Relaxed structures from a DFT study of Fe on Ge's site at the 90° Shockley partial in Ge (Fd-3m)

They can include metastable forms and reference structures, such as a clean host or a free molecule. Learned potentials proposed many of the starting structures, and made any amorphous part.

The defect in the dipole's cell (FeGe575, net moment 2.1 μB), relaxed in r2SCAN:
576
Lattice="19.6782 -19.7375 0.0104 21.9969 19.7375 -0.0297 0 0 16.0607" pbc="T T T"
Ge 20.49 -16.856 0.008
Ge 22.774 -16.019 0.01
Ge 22.688 -13.558 0.008
Ge 18.03 -12.752 0.009
Ge 24.968 -12.692 0.007
Ge 11.005 -10.307 0.014
Ge 18.015 -10.281 0.008
Ge 24.949 -10.246 0.006
Ge 20.34 -9.456 0.007
Ge 20.384 -6.991 0.009
Ge 27.283 -6.985 0.003
Ge 15.737 -6.165 0.003
Ge 22.711 -6.161 0.007
Ge 29.59 -6.191 0.026
Ge 8.617 -6.145 0.007
Ge 15.845 -3.694 0.005
Ge 22.835 -3.699 0.008
Ge 29.655 -3.743 0.046
Ge 3.827 -2.876 0.015
Ge 18.221 -2.884 0.006
Ge 25.171 -2.867 0
Ge 18.541 -0.431 0.013
Ge 1.115 0.413 0.018
Ge 20.88 0.412 -0.004
Ge 28.195 2.835 -0.006
Ge 7.668 2.919 -0.005
Ge 21.162 2.867 0.007
Ge 14.36 3.015 0.019
Ge 30.601 3.585 0.006
Ge 23.507 3.698 0.007
Ge 37.774 3.674 -0.02
Ge 16.665 3.757 0.007
Ge 30.636 6.085 0.021
Ge 16.725 6.193 0.006
Ge 23.615 6.162 0.003
Ge 32.983 6.922 -0.013
Ge 19.03 6.999 0.001
Ge 25.955 6.974 0.007
Ge 19.051 9.448 -0.002
Ge 25.986 9.445 -0.001
Ge 12.158 9.458 -0.014
Ge 14.461 10.242 0.019
Ge 21.354 10.278 -0.008
Ge 28.319 10.261 0.007
Ge 14.436 12.674 0.046
Ge 21.316 12.737 -0.015
Ge 28.293 12.741 -0.008
Ge 23.621 13.564 -0.016
Ge 23.52 16.025 -0.022
Ge 31.941 -2.928 0.126
Ge 3.483 -0.412 0.076
Ge 7.948 0.449 0.072
Ge 13.932 0.637 0.278
Ge 32.513 -0.546 0.669
Ge 11.608 0.646 1.307
Ge 34.78 -0.637 1.756
Ge 11.041 2.999 1.844
Ge 12.203 -6.087 1.943
Ge 12.241 -3.58 1.876
Ge 39.31 0.406 1.933
Ge 8.713 7.068 1.939
Ge 17.017 -16.864 2.002
Ge 19.316 -16.024 2.014
Ge 19.219 -13.565 2.012
Ge 26.12 -13.524 1.999
Ge 14.491 -12.807 2.013
Ge 21.524 -12.737 2.013
Ge 14.499 -10.307 2.008
Ge 21.499 -10.277 2.012
Ge 28.378 -10.246 1.985
Ge 16.838 -9.47 2.018
Ge 30.693 -9.496 2.005
Ge 9.839 -9.44 2.023
Ge 23.803 -9.44 2.014
Ge 30.694 -7.075 2.014
Ge 16.882 -6.988 2.022
Ge 23.841 -6.986 2.015
Ge 9.848 -6.928 2.011
Ge 19.228 -6.174 2.019
Ge 26.15 -6.165 2.009
Ge 5.034 -3.686 2.028
Ge 19.345 -3.705 2.024
Ge 26.253 -3.71 2.015
Ge 35.236 -3.022 2.005
Ge 21.697 -2.876 2.014
Ge 28.562 -2.903 2.047
Ge 7.358 -2.826 2.04
Ge 14.688 -2.82 1.99
Ge 21.979 -0.419 2.008
Ge 28.808 -0.436 2.002
Ge 17.505 0.415 2.044
Ge 24.346 0.412 1.97
Ge 4.255 2.888 2.011
Ge 17.725 2.872 2.018
Ge 24.654 2.866 2.013
Ge 34.141 3.512 1.987
Ge 20.046 3.698 2.016
Ge 27.039 3.657 2.015
Ge 6.502 3.769 1.979
Ge 13.273 3.893 2
Ge 34.147 6.037 1.988
Ge 27.125 6.137 2.011
Ge 20.151 6.156 2.009
Ge 13.299 6.299 2.011
Ge 29.486 6.928 2.039
Ge 15.612 7.023 2.015
Ge 22.469 6.99 2.009
Ge 29.506 9.432 2.016
Ge 15.616 9.451 2.02
Ge 22.504 9.454 2.003
Ge 17.908 10.272 2.005
Ge 24.824 10.28 2.002
Ge 17.867 12.718 1.996
Ge 24.798 12.749 1.996
Ge 20.152 13.555 1.991
Ge 27.118 13.582 1.999
Ge 20.045 16.009 1.974
Ge 22.324 16.848 1.979
Ge 21.977 19.308 1.971
Ge 32.979 -6.273 2.084
Ge 32.968 -3.844 2.128
Ge 15.187 -0.388 2.088
Ge 4.66 0.435 2.082
Ge 31.678 2.751 2.093
Ge 7.076 -0.355 2.195
Ge 31.11 0.327 2.435
Ge 11.747 -0.358 3.612
Ge 35.794 0.355 3.809
Ge 11.137 -2.767 3.912
Ge 38.188 -0.438 3.924
Ge 9.883 3.853 3.864
Ge 9.87 6.277 3.924
Ge 20.495 -16.852 4.021
Ge 22.778 -16.013 4.027
Ge 15.72 -13.587 4.015
Ge 22.681 -13.561 4.021
Ge 18.04 -12.754 4.02
Ge 24.97 -12.73 4.017
Ge 11.007 -10.306 4.026
Ge 18.02 -10.286 4.02
Ge 24.937 -10.284 4.017
Ge 20.342 -9.463 4.02
Ge 27.231 -9.466 4
Ge 13.336 -9.433 4.007
Ge 20.383 -7 4.022
Ge 27.24 -7.037 4.013
Ge 13.357 -6.927 3.986
Ge 29.549 -6.303 4.014
Ge 22.703 -6.167 4.022
Ge 8.686 -6.055 4.029
Ge 15.721 -6.135 4.028
Ge 29.578 -3.896 4.029
Ge 36.345 -3.784 4.03
Ge 15.802 -3.653 4.037
Ge 22.815 -3.708 4.022
Ge 8.673 -3.532 4.022
Ge 3.799 -2.884 4.022
Ge 18.199 -2.869 4.035
Ge 25.136 -2.883 4.018
Ge 3.455 -0.421 4.024
Ge 25.364 -0.424 4.013
Ge 1.119 0.421 3.99
Ge 27.677 0.379 3.986
Ge 35.477 2.822 3.964
Ge 14.296 2.905 3.985
Ge 21.167 2.869 4.025
Ge 7.615 3.017 4.014
Ge 16.612 3.698 4.021
Ge 23.511 3.7 4.019
Ge 37.798 3.681 3.979
Ge 16.705 6.151 4.018
Ge 23.622 6.168 4.015
Ge 32.995 6.92 4.006
Ge 19.013 6.974 4.014
Ge 25.964 6.987 4.012
Ge 12.16 7.066 4.017
Ge 19.043 9.427 4.007
Ge 12.156 9.486 4.022
Ge 26.002 9.467 4.008
Ge 14.471 10.237 4.032
Ge 21.344 10.267 4.009
Ge 28.34 10.302 4.013
Ge 21.309 12.727 3.999
Ge 28.339 12.799 4.004
Ge 16.729 13.512 4.018
Ge 23.61 13.555 3.999
Ge 23.502 16.015 3.988
Ge 18.907 16.845 3.988
Ge 18.512 -0.415 4.096
Ge 14.045 0.441 4.07
Ge 20.883 0.412 4.05
Ge 28.163 2.816 4.052
Ge 30.605 3.575 4.136
Ge 30.64 6.082 4.077
Ge 14.456 12.66 4.054
Ge 31.811 -3.005 4.155
Ge 8.042 0.628 4.299
Ge 31.234 -0.659 4.719
Ge 10.356 0.637 5.341
Ge 28.935 -0.641 5.798
Ge 34.927 -0.452 5.92
Ge 39.353 0.41 5.934
Ge 10.919 2.979 5.872
Ge 17.007 -16.865 6.025
Ge 19.31 -16.031 6.032
Ge 19.216 -13.569 6.032
Ge 26.115 -13.511 6.04
Ge 14.549 -12.746 6.024
Ge 21.521 -12.745 6.032
Ge 14.527 -10.266 6.013
Ge 21.49 -10.286 6.032
Ge 28.384 -10.259 6.003
Ge 16.86 -9.45 6.026
Ge 23.794 -9.459 6.025
Ge 30.686 -9.465 6.036
Ge 9.84 -9.444 6.035
Ge 16.897 -6.98 6.025
Ge 23.822 -7.01 6.03
Ge 30.686 -7.043 6.042
Ge 9.848 -6.937 6.033
Ge 19.24 -6.17 6.03
Ge 26.127 -6.204 6.022
Ge 12.199 -6.093 6.01
Ge 26.193 -3.767 6.03
Ge 5.013 -3.703 6.023
Ge 19.357 -3.708 6.032
Ge 12.23 -3.589 5.987
Ge 28.494 -3.022 6.013
Ge 21.704 -2.876 6.033
Ge 35.182 -2.927 6.008
Ge 7.318 -2.82 6.018
Ge 24.332 0.422 6.041
Ge 4.256 2.9 6.026
Ge 17.71 2.866 6.035
Ge 24.639 2.877 6.035
Ge 13.231 3.738 6.001
Ge 20.041 3.69 6.031
Ge 27.009 3.688 6.034
Ge 34.313 3.661 6.016
Ge 6.51 3.79 6.042
Ge 34.226 6.139 6.01
Ge 13.267 6.184 6.009
Ge 20.147 6.153 6.025
Ge 27.111 6.16 6.028
Ge 8.727 7.045 5.959
Ge 15.579 6.972 6.023
Ge 22.469 6.981 6.023
Ge 29.463 6.97 6.047
Ge 15.604 9.409 6.029
Ge 22.501 9.446 6.017
Ge 29.498 9.458 6.027
Ge 17.903 10.235 6.016
Ge 24.821 10.27 6.017
Ge 17.881 12.677 6.006
Ge 24.789 12.738 6.008
Ge 20.156 13.551 6.006
Ge 27.107 13.568 6.008
Ge 20.068 16.011 5.995
Ge 22.346 16.852 6
Ge 22.035 19.319 5.977
Ge 32.99 -6.282 6.067
Ge 32.968 -3.86 6.102
Ge 14.646 -2.819 6.072
Ge 6.791 -0.382 6.126
Ge 22 -0.422 6.052
Ge 4.48 0.43 6.063
Ge 17.342 0.42 6.111
Ge 31.988 2.803 6.123
Ge 14.91 -0.351 6.21
Ge 32.654 0.39 6.361
Ge 10.225 -0.39 7.621
Ge 10.857 -2.803 7.917
Ge 27.962 0.35 7.899
Ge 36.04 0.375 7.917
Ge 9.885 3.839 7.914
Ge 20.488 -16.856 8.046
Ge 22.772 -16.02 8.044
Ge 15.728 -13.569 8.041
Ge 22.686 -13.56 8.041
Ge 18.046 -12.741 8.043
Ge 24.967 -12.694 8.039
Ge 11.01 -10.297 8.045
Ge 18.021 -10.272 8.041
Ge 24.946 -10.25 8.036
Ge 13.347 -9.456 8.024
Ge 20.344 -9.452 8.04
Ge 27.249 -9.434 8.012
Ge 13.385 -6.967 8.002
Ge 20.383 -6.988 8.044
Ge 27.275 -6.992 8.029
Ge 15.741 -6.161 8.037
Ge 22.709 -6.162 8.041
Ge 29.584 -6.198 8.048
Ge 8.616 -6.143 8.038
Ge 36.344 -3.806 7.982
Ge 8.531 -3.665 8.027
Ge 15.849 -3.691 8.04
Ge 22.824 -3.699 8.047
Ge 3.827 -2.874 8.05
Ge 18.226 -2.882 8.044
Ge 25.156 -2.873 8.039
Ge 25.543 -0.427 7.987
Ge 38.34 -0.439 7.974
Ge 28.212 2.822 8
Ge 35.516 2.815 8.028
Ge 7.665 2.919 8.025
Ge 21.162 2.866 8.043
Ge 14.359 3.014 8.05
Ge 23.506 3.697 8.045
Ge 37.817 3.7 8.022
Ge 16.663 3.756 8.038
Ge 30.648 6.1 8.035
Ge 16.724 6.193 8.037
Ge 23.614 6.161 8.036
Ge 9.861 6.263 7.968
Ge 33 6.934 8.017
Ge 12.161 7.035 8.012
Ge 19.029 6.999 8.033
Ge 25.953 6.974 8.039
Ge 19.052 9.447 8.03
Ge 25.985 9.446 8.029
Ge 12.159 9.459 8.018
Ge 14.471 10.223 8.035
Ge 21.354 10.279 8.024
Ge 28.315 10.269 8.035
Ge 14.457 12.647 8.048
Ge 21.317 12.738 8.018
Ge 28.291 12.747 8.021
Ge 16.734 13.495 8
Ge 23.621 13.566 8.018
Ge 23.521 16.028 8.015
Ge 18.909 16.831 7.997
Ge 29.625 -3.753 8.051
Ge 31.94 -3.014 8.141
Ge 3.479 -0.411 8.115
Ge 18.553 -0.43 8.059
Ge 1.108 0.413 8.067
Ge 7.943 0.449 8.101
Ge 20.898 0.411 8.054
Ge 30.622 3.599 8.056
Ge 13.93 0.636 8.309
Ge 32.532 -0.668 8.585
Ge 11.605 0.646 9.336
Ge 34.786 -0.647 9.738
Ge 12.241 -3.579 9.907
Ge 11.04 2.998 9.873
Ge 26.119 -13.524 10.031
Ge 14.498 -12.8 10.048
Ge 21.526 -12.735 10.047
Ge 14.503 -10.302 10.041
Ge 21.502 -10.275 10.045
Ge 28.377 -10.246 10.016
Ge 30.688 -9.491 10.037
Ge 23.807 -9.436 10.046
Ge 30.689 -7.069 10.045
Ge 23.847 -6.982 10.048
Ge 9.848 -6.927 10.041
Ge 26.158 -6.16 10.039
Ge 12.203 -6.085 9.975
Ge 26.264 -3.705 10.048
Ge 35.247 -3.035 10.004
Ge 14.687 -2.82 10.023
Ge 28.843 -0.442 10.042
Ge 24.433 0.402 10.036
Ge 39.317 0.404 10.034
Ge 4.255 2.888 10.045
Ge 24.673 2.862 10.039
Ge 34.17 3.525 10.03
Ge 27.058 3.644 10.038
Ge 20.046 3.699 10.05
Ge 6.502 3.769 10.011
Ge 13.271 3.893 10.03
Ge 34.156 6.048 10.023
Ge 27.132 6.129 10.034
Ge 20.15 6.158 10.041
Ge 13.298 6.299 10.042
Ge 15.611 7.024 10.045
Ge 22.469 6.991 10.041
Ge 8.713 7.067 9.971
Ge 29.506 9.438 10.037
Ge 22.503 9.455 10.035
Ge 17.907 10.271 10.035
Ge 24.824 10.28 10.034
Ge 17.868 12.716 10.029
Ge 24.797 12.748 10.029
Ge 20.153 13.553 10.026
Ge 27.118 13.582 10.031
Ge 20.046 16.006 10.017
Ge 22.325 16.847 10.02
Ge 21.982 19.308 10.039
Ge 17.019 -16.865 10.057
Ge 19.318 -16.023 10.056
Ge 19.221 -13.563 10.05
Ge 16.842 -9.466 10.052
Ge 9.841 -9.438 10.054
Ge 16.886 -6.985 10.056
Ge 32.999 -6.349 10.087
Ge 19.233 -6.17 10.055
Ge 33.015 -3.946 10.097
Ge 5.034 -3.686 10.062
Ge 19.353 -3.701 10.063
Ge 21.709 -2.872 10.059
Ge 28.58 -2.901 10.07
Ge 7.357 -2.826 10.072
Ge 15.186 -0.387 10.121
Ge 22.035 -0.419 10.059
Ge 4.661 0.435 10.118
Ge 17.502 0.418 10.079
Ge 31.707 2.8 10.133
Ge 17.724 2.875 10.051
Ge 29.487 6.937 10.057
Ge 15.616 9.451 10.05
Ge 7.077 -0.355 10.227
Ge 31.159 0.374 10.252
Ge 11.745 -0.358 11.641
Ge 11.135 -2.767 11.942
Ge 35.616 0.282 11.938
Ge 9.884 3.852 11.895
Ge 24.976 -12.72 12.049
Ge 24.948 -10.269 12.049
Ge 13.334 -9.435 12.039
Ge 27.243 -9.446 12.032
Ge 27.264 -7.008 12.046
Ge 13.357 -6.928 12.017
Ge 38.089 -0.45 11.983
Ge 1.132 0.422 12.039
Ge 35.428 2.775 12.033
Ge 14.295 2.905 12.015
Ge 7.617 3.017 12.045
Ge 23.522 3.696 12.045
Ge 37.759 3.655 12.021
Ge 23.627 6.165 12.042
Ge 9.87 6.276 11.954
Ge 32.991 6.919 12.04
Ge 19.012 6.977 12.046
Ge 25.97 6.981 12.039
Ge 12.159 7.067 12.046
Ge 19.04 9.43 12.04
Ge 26.005 9.461 12.035
Ge 21.343 10.267 12.042
Ge 28.343 10.296 12.042
Ge 21.306 12.726 12.034
Ge 28.34 12.794 12.033
Ge 16.72 13.512 12.046
Ge 23.609 13.553 12.033
Ge 23.5 16.011 12.025
Ge 18.888 16.845 12.022
Ge 20.5 -16.851 12.06
Ge 22.782 -16.009 12.062
Ge 15.702 -13.607 12.053
Ge 22.686 -13.554 12.054
Ge 18.027 -12.764 12.055
Ge 11.007 -10.308 12.057
Ge 18.017 -10.292 12.054
Ge 20.342 -9.462 12.053
Ge 20.392 -6.997 12.055
Ge 29.572 -6.252 12.052
Ge 22.717 -6.158 12.056
Ge 8.686 -6.057 12.06
Ge 15.72 -6.135 12.06
Ge 29.62 -3.822 12.071
Ge 36.325 -3.785 12.06
Ge 15.801 -3.652 12.069
Ge 22.846 -3.698 12.06
Ge 8.673 -3.534 12.053
Ge 31.924 -3.087 12.103
Ge 3.798 -2.887 12.058
Ge 18.198 -2.867 12.067
Ge 25.18 -2.866 12.064
Ge 3.463 -0.422 12.064
Ge 18.518 -0.414 12.124
Ge 25.518 -0.417 12.083
Ge 14.04 0.442 12.099
Ge 20.894 0.412 12.078
Ge 27.901 0.368 12.141
Ge 28.193 2.832 12.078
Ge 21.175 2.869 12.052
Ge 16.609 3.704 12.053
Ge 30.637 6.1 12.088
Ge 16.702 6.158 12.051
Ge 12.153 9.486 12.052
Ge 14.47 10.23 12.067
Ge 14.452 12.651 12.094
Ge 30.598 3.61 12.18
Ge 8.047 0.628 12.329
Ge 31.869 -0.658 12.357
Ge 10.359 0.638 13.373
Ge 10.921 2.98 13.903
Ge 14.51 -10.293 14.044
Ge 28.382 -10.259 14.034
Ge 12.196 -6.095 14.041
Ge 12.228 -3.59 14.016
Ge 35.16 -2.93 14.042
Ge 7.32 -2.822 14.048
Ge 29.328 -0.493 14.017
Ge 34.458 -0.537 13.985
Ge 39.316 0.397 13.958
Ge 13.232 3.739 14.031
Ge 34.177 6.07 14.044
Ge 13.267 6.185 14.039
Ge 8.727 7.044 13.989
Ge 22.503 9.445 14.046
Ge 17.898 10.24 14.048
Ge 24.824 10.265 14.045
Ge 17.869 12.684 14.04
Ge 24.792 12.734 14.037
Ge 20.148 13.552 14.038
Ge 27.11 13.562 14.039
Ge 20.048 16.01 14.03
Ge 22.331 16.849 14.031
Ge 22.012 19.315 14.006
Ge 16.992 -16.875 14.055
Ge 19.299 -16.034 14.062
Ge 19.214 -13.57 14.063
Ge 26.117 -13.51 14.07
Ge 14.505 -12.785 14.056
Ge 21.522 -12.739 14.063
Ge 21.501 -10.275 14.062
Ge 16.846 -9.466 14.057
Ge 30.68 -9.467 14.066
Ge 9.838 -9.448 14.066
Ge 23.809 -9.438 14.056
Ge 16.892 -6.99 14.055
Ge 23.855 -6.979 14.061
Ge 30.676 -7.045 14.077
Ge 9.847 -6.941 14.063
Ge 32.974 -6.294 14.11
Ge 19.237 -6.175 14.058
Ge 26.171 -6.152 14.057
Ge 5.016 -3.708 14.054
Ge 19.359 -3.711 14.059
Ge 26.297 -3.695 14.064
Ge 21.71 -2.875 14.061
Ge 28.622 -2.881 14.077
Ge 14.642 -2.819 14.101
Ge 22.019 -0.422 14.07
Ge 4.494 0.431 14.095
Ge 17.334 0.423 14.132
Ge 24.36 0.419 14.057
Ge 31.826 2.61 14.124
Ge 4.262 2.9 14.057
Ge 17.711 2.868 14.062
Ge 24.649 2.876 14.061
Ge 34.172 3.565 14.051
Ge 20.043 3.692 14.056
Ge 27.018 3.686 14.064
Ge 6.514 3.791 14.073
Ge 20.148 6.155 14.053
Ge 27.114 6.157 14.057
Ge 15.577 6.98 14.06
Ge 22.472 6.98 14.051
Ge 29.468 6.961 14.081
Ge 15.597 9.42 14.072
Ge 29.498 9.45 14.058
Ge 32.959 -3.879 14.16
Ge 6.8 -0.383 14.158
Ge 14.904 -0.351 14.237
Fe 32.016 0.191 14.476
Ge 10.228 -0.391 15.653
Ge 10.858 -2.804 15.948
Ge 35.87 0.328 15.869
Ge 27.94 0.369 15.944
Ge 9.887 3.839 15.944
Ge 27.251 -9.429 16.042
Ge 13.382 -6.972 16.031
Ge 36.313 -3.802 16.027
Ge 25.528 -0.419 16.025
Ge 38.231 -0.443 15.96
Ge 35.458 2.784 16.033
Ge 9.862 6.263 15.998
Ge 12.162 7.035 16.041
Ge 16.719 13.501 16.036
Ge 18.88 16.836 16.027
Ge 15.708 -13.591 16.064
Ge 13.341 -9.464 16.053
Ge 8.533 -3.667 16.057
